First-principles data

## Al2CTe (Pna21)
DFT (r2SCAN) results
largest coupling of a longitudinal thickness vibration: 0.0 %
largest longitudinal piezoelectric strain coefficient: 0.7 pC/N
largest longitudinal piezoelectric stress coefficient: 0.08 C/m²
largest transverse coefficient e31,f of a clamped film: 0.13 C/m²
largest longitudinal piezoelectric voltage coefficient: 5.4 mV m/N
largest harvesting figure e31,f²/ε: 0.1 GPa

## Mg2TaN3 (Cmc21)
DFT (r2SCAN) results
largest coupling of a longitudinal thickness vibration: 15.6 %
largest longitudinal piezoelectric strain coefficient: 24.9 pC/N
largest longitudinal piezoelectric stress coefficient: 1.57 C/m²
largest transverse coefficient e31,f of a clamped film: 1.76 C/m²
largest longitudinal piezoelectric voltage coefficient: 176.0 mV m/N
largest harvesting figure e31,f²/ε: 27.9 GPa

## epsilon-O₅PV (Cc, No. 9)
DFT (r2SCAN) results
largest coupling of a longitudinal thickness vibration: 19.2 %
largest longitudinal piezoelectric strain coefficient: 20.4 pC/N
largest longitudinal piezoelectric stress coefficient: 1.10 C/m²
largest transverse coefficient e31,f of a clamped film: 0.83 C/m²
largest longitudinal piezoelectric voltage coefficient: 195.9 mV m/N
largest harvesting figure e31,f²/ε: 6.7 GPa

## BBe₂GaO₅ (Imma, No. 74)
a symmetry test for piezoelectricity results
largest coupling of a longitudinal thickness vibration: 0.0 %
largest longitudinal piezoelectric strain coefficient: 0.0 pC/N
size of the longitudinal piezoelectric coefficient d along c: 0.0 pC/N
largest longitudinal piezoelectric stress coefficient: 0.00 C/m²
largest transverse coefficient e31,f of a clamped film: 0.00 C/m²
largest longitudinal piezoelectric voltage coefficient: 0.0 mV m/N

## CsO₃Ta (P4mm, No. 99)
DFT (r2SCAN) results
largest coupling of a longitudinal thickness vibration: 1.8 %
largest longitudinal piezoelectric strain coefficient: 7.7 pC/N
largest longitudinal piezoelectric stress coefficient: 0.39 C/m²
largest transverse coefficient e31,f of a clamped film: 0.40 C/m²
largest longitudinal piezoelectric voltage coefficient: 103.5 mV m/N
largest harvesting figure e31,f²/ε: 1.8 GPa

## CaCu₂Li₂S₈Si₂Sr (P1, No. 1)
DFT (r2SCAN) results
largest coupling of a longitudinal thickness vibration: 3.5 %
largest longitudinal piezoelectric strain coefficient: 25.0 pC/N
largest longitudinal piezoelectric stress coefficient: 0.55 C/m²
largest transverse coefficient e31,f of a clamped film: 0.90 C/m²
largest longitudinal piezoelectric voltage coefficient: 190.3 mV m/N
largest harvesting figure e31,f²/ε: 8.1 GPa

## Ba₄KNb₄O₂₄Rb₃Ti₄ (P3m1, No. 156)
DFT (r2SCAN) results
largest coupling of a longitudinal thickness vibration: 22.0 %
largest longitudinal piezoelectric strain coefficient: 28.8 pC/N
largest longitudinal piezoelectric stress coefficient: 3.77 C/m²
largest transverse coefficient e31,f of a clamped film: 2.02 C/m²
largest longitudinal piezoelectric voltage coefficient: 74.0 mV m/N
largest harvesting figure e31,f²/ε: 10.6 GPa

## BaKO₆TaTi (R3m, No. 160)
DFT (r2SCAN) results
largest coupling of a longitudinal thickness vibration: 51.8 %
largest longitudinal piezoelectric stress coefficient: 9.95 C/m²
largest transverse coefficient e31,f of a clamped film: 20.53 C/m²
largest longitudinal piezoelectric voltage coefficient: 82.9 mV m/N
largest harvesting figure e31,f²/ε: 140.6 GPa
hydrostatic piezoelectric coefficient: 30.4 pC/N

## AlO₃Sc (R3c, No. 161)
DFT (r2SCAN) results
largest coupling of a longitudinal thickness vibration: 14.9 %
largest longitudinal piezoelectric strain coefficient: 10.1 pC/N
largest longitudinal piezoelectric stress coefficient: 2.56 C/m²
largest transverse coefficient e31,f of a clamped film: 0.63 C/m²
largest longitudinal piezoelectric voltage coefficient: 60.3 mV m/N
largest harvesting figure e31,f²/ε: 2.9 GPa

## BaCdS₄Si (Ama2, No. 40)
r2SCAN+rVV10 results
largest coupling of a longitudinal thickness vibration: 2.3 %
largest longitudinal piezoelectric strain coefficient: 8.2 pC/N
largest longitudinal piezoelectric stress coefficient: 0.34 C/m²
largest transverse coefficient e31,f of a clamped film: 0.29 C/m²
largest longitudinal piezoelectric voltage coefficient: 103.9 mV m/N
largest harvesting figure e31,f²/ε: 1.0 GPa

## BiGaO₃ (R3c, No. 161)
DFT (r2SCAN) results
largest coupling of a longitudinal thickness vibration: 39.6 %
largest longitudinal piezoelectric strain coefficient: 189.2 pC/N
largest longitudinal piezoelectric stress coefficient: 5.13 C/m²
largest transverse coefficient e31,f of a clamped film: 9.04 C/m²
largest longitudinal piezoelectric voltage coefficient: 150.3 mV m/N
largest harvesting figure e31,f²/ε: 96.0 GPa

## YAl2N3 (Cmc21)
DFT (r2SCAN) results
largest coupling of a longitudinal thickness vibration: 6.0 %
largest longitudinal piezoelectric strain coefficient: 8.9 pC/N
largest longitudinal piezoelectric stress coefficient: 1.65 C/m²
largest transverse coefficient e31,f of a clamped film: 1.56 C/m²
largest longitudinal piezoelectric voltage coefficient: 53.0 mV m/N
largest harvesting figure e31,f²/ε: 15.7 GPa

## CaGeN₂ (I-42d, No. 122)
DFT (r2SCAN) results
largest coupling of a longitudinal thickness vibration: 9.5 %
largest longitudinal piezoelectric strain coefficient: 46.2 pC/N
largest longitudinal piezoelectric stress coefficient: 1.72 C/m²
largest transverse coefficient e31,f of a clamped film: 4.24 C/m²
largest longitudinal piezoelectric voltage coefficient: 180.0 mV m/N
largest harvesting figure e31,f²/ε: 96.4 GPa

## BHO₂ (Cc, No. 9)
DFT (r2SCAN) results
largest coupling of a longitudinal thickness vibration: 21.1 %
largest longitudinal piezoelectric strain coefficient: 12.3 pC/N
largest longitudinal piezoelectric stress coefficient: 1.92 C/m²
largest transverse coefficient e31,f of a clamped film: 0.76 C/m²
largest longitudinal piezoelectric voltage coefficient: 176.4 mV m/N
largest harvesting figure e31,f²/ε: 9.3 GPa

## LiMgN₄WY (Pna2₁, No. 33)
DFT (r2SCAN) results
largest coupling of a longitudinal thickness vibration: 39.7 %
largest longitudinal piezoelectric strain coefficient: 204.3 pC/N
largest longitudinal piezoelectric stress coefficient: 2.27 C/m²
largest transverse coefficient e31,f of a clamped film: 3.74 C/m²
largest longitudinal piezoelectric voltage coefficient: 331.3 mV m/N
largest harvesting figure e31,f²/ε: 56.8 GPa